Simulation summary

When a surface Hf atom (bonded to 6 O and H; 2.0 Å below the adsorbate-free surface's top heavy atom) beside the adsorbed product of the step O-H* + SiH3(NiPr2) → O-SiH3* + HNiPr2 on hydroxylated monoclinic HfO2(-111), with 2.3 terminal OH, 2.3 bridging OH and 2.3 H2O per nm² (coverage 0.76 per nm²) is calculated with PBEsol ΔSCF on r²SCAN+rVV10 geometries (remark: its lab check passed, but had no case like this; the product may have lower forms; less sure for a transition metal in a compound), the core-level Hf 4f7/2 binding-energy shift (relative to the substrate's own line) is 0.23 eV.